First-principles data

Zr$_{6}$FeS$_{2}$ (Pnnm) by r²SCAN -> states at the Fermi level per eV per atom of its element (Zr 4d) 0.81, states at the Fermi level per eV per atom of its element (Fe 3d) 0.74, states at the Fermi level per eV per atom of its element (S 3p) 0.064
La$_{2}$RuAg (P2/m) by r²SCAN -> field gradient Vzz (La) 8.29 ×10²¹ V/m², field gradient's asymmetry (La) 0.28, quadrupole coupling size (La) 41.3 MHz, highest NQR line (La) 8.78 MHz, field gradient Vzz (Ru) -10.9 ×10²¹ V/m², field gradient's asymmetry (Ru) 0.22
CsTl2F7 (Cmmm) by r²SCAN -> bulk modulus 64 GPa
Ba$_{2}$AlIr$_{3}$O$_{12}$ (R-3m) by HSE -> theoretical least direct gap 0.89 eV
Na$_{2}$PuF$_{6}$ (Immm) by r2SCAN+U -> largest spin moment within a sphere 3.53 μB
Sr$_{2}$Zn$_{4}$SnGe$_{3}$ (P-4m2) by r²SCAN -> electrons per atom (filled shells, Zn 3d) 10, band centre from the Fermi level (filled shells, Zn 3d) -7.88 eV, electrons per atom (filled shells, Sn 5s) 1.7, band centre from the Fermi level (filled shells, Sn 5s) -7.59 eV, electrons per atom (filled shells, Sn 5p) 3.4, band centre from the Fermi level (filled shells, Sn 5p) -3.29 eV
NbV$_{2}$Rh$_{3}$ (P4/mmm) by r2SCAN+SOC -> magnetic anisotropy constant 0.12 MJ/m³, magnetic anisotropy energy 0.032 meV per magnetic atom
BaTiV2O8 (C2/m) by r²SCAN -> distance to the next valence band 0.13 eV
Sn$_{2}$TeBr$_{2}$ (R-3m) by HSE -> theoretical band gap 1.56 eV
MnPd3In2 (P4/mmm) by r²SCAN -> quadrupole coupling size (In) 38.1 MHz, highest NQR line (In) 6.35 MHz
K$_{3}$Tl$_{3}$PbBr$_{8}$ (R-3m) by r2SCAN+rVV10 -> mean electron mass 0.68 m_e
ScTiCoNi (F-43m) by r²SCAN -> electrons per atom (filled shells, Sc 3d) 2.0, band centre from the Fermi level (filled shells, Sc 3d) -2.44 eV, electrons per atom (filled shells, Ti 3d) 2.9, band centre from the Fermi level (filled shells, Ti 3d) -2.12 eV, electrons per atom (filled shells, Co 3d) 7.8, band centre from the Fermi level (filled shells, Co 3d) -2.45 eV
VNiIr$_{2}$ (R-3m) by r²SCAN -> states at Fermi level with spin-orbit coupling 0.58 per eV per atom, cohesive energy with spin-orbit coupling 5.92 eV/atom
BiSn4Te5 (I4/m) by r2SCAN+rVV10 -> resistivity times mean free path along worst axis 26.6 ×10⁻¹⁶ Ω m²
Y$_{2}$Ga$_{8}$Al (P4/mmm) by r²SCAN -> mean Bader charge (Y) 1.52 e, mean Bader charge (Ga) -0.57 e, mean Bader charge (Al) 1.51 e
C$_{6}$H$_{38}$B$_{2}$MgN$_{18}$ (R-3) by r2SCAN+rVV10 -> mean Bader basin volume (Mg) 5.0 Å³, mean Bader basin volume (B) 3.7 Å³, mean Bader basin volume (C) 4.9 Å³, mean Bader basin volume (N) 16.3 Å³, mean Bader basin volume (H) 4.9 Å³
Ba$_{5}$Rh$_{3}$ (P6$_{3}$/mcm) by r²SCAN -> interband ε2 (0.5 eV) 10, interband ε2 (0.75 eV) 18, interband ε2 (1 eV) 31, interband ε2 (1.25 eV) 28, interband ε2 (1.5 eV) 25, interband ε2 (2 eV) 17
La2CoHfO6 (P21/c) by r2SCAN+U -> quadrupole coupling size (Co) 101 MHz, highest NQR line (Co) 21.2 MHz, field gradient Vzz (Hf) 3.69 ×10²¹ V/m², field gradient's asymmetry (Hf) 0.98, quadrupole coupling size (Hf) 301 MHz, highest NQR line (Hf) 57.8 MHz
HfNbSi (I4/mmm) by r²SCAN -> quadrupole coupling size (Nb) 20.1 MHz, highest NQR line (Nb) 3.19 MHz, field gradient Vzz (Si) -0.88 ×10²¹ V/m², field gradient's asymmetry (Si) 0.00
MgMnGa$_{4}$Se$_{8}$ (C2) by r2SCAN+rVV10 -> volume 24.9 Å³/atom
ScMgIrPt (F-43m) by r²SCAN -> electrons per atom (filled shells, Sc 3d) 1.9, band centre from the Fermi level (filled shells, Sc 3d) -3.11 eV, electrons per atom (filled shells, Ir 5d) 8.3, band centre from the Fermi level (filled shells, Ir 5d) -2.72 eV, electrons per atom (filled shells, Pt 5d) 9.1, band centre from the Fermi level (filled shells, Pt 5d) -3.92 eV
Hf$_{2}$FeCoPt$_{2}$Al$_{2}$ (P-4m2) by r²SCAN -> volume 15.3 Å³/atom
ScZr$_{14}$Nb (Amm2) by r²SCAN -> mean Bader charge (Sc) 1.21 e, mean Bader charge (Zr) 0.04 e, mean Bader charge (Nb) -1.80 e
Ra$_{2}$ScReO$_{6}$ (Fm-3m) by r²SCAN -> field gradient Vzz (O) 4.24 ×10²¹ V/m², field gradient's asymmetry (O) 0.07, quadrupole coupling size (O) 2.62 MHz, highest NQR line (O) 0.786 MHz
RbScIn2Br6 (R-3) by r2SCAN+rVV10 -> electrons per atom (filled shells, Br 4p) 5.4, band centre from the valence band top (filled shells, Br 4p) -2.04 eV
Sr$_{2}$Ru$_{2}$O$_{7}$ (Fd-3m) by r²SCAN -> log moment slope with log volume 0.32, hydrostatic bulk modulus 163 GPa
La$_{2}$Pt$_{9}$Al (Cmmm) by r²SCAN -> electrons per atom (filled shells, Al 3p) 2.2, band centre from the Fermi level (filled shells, Al 3p) -4.16 eV
Y3In3TiS8 (R-3m) by r2SCAN+rVV10 -> states at the Fermi level per eV per atom of its element (Y 4d) 0.016, states at the Fermi level per eV per atom of its element (In 5s) 0.009, states at the Fermi level per eV per atom of its element (In 5p) 0.004, states at the Fermi level per eV per atom of its element (Ti 3d) 0.14, states at the Fermi level per eV per atom of its element (S 3p) 0.007
Cu$_{4}$AgAu$_{7}$ (P-1) by r²SCAN -> states at the Fermi level 0.26 per eV per atom
Mg$_{6}$Pd$_{2}$Cu (P-3m1) by r²SCAN -> mean Bader basin volume (Mg) 7.0 Å³, mean Bader basin volume (Pd) 44.0 Å³, mean Bader basin volume (Cu) 26.2 Å³
Ca$_{2}$Ir$_{2}$Ge$_{2}$B (C2/m) by r²SCAN -> bulk modulus 89 GPa
Pb$_{5}$GeBr$_{12}$ (C2/m) by r2SCAN+rVV10 -> energy above hull 41 meV/atom, cohesive energy 3.01 eV/atom, density 5.60 g/cm³, formation energy with spin-orbit coupling -0.853 eV/atom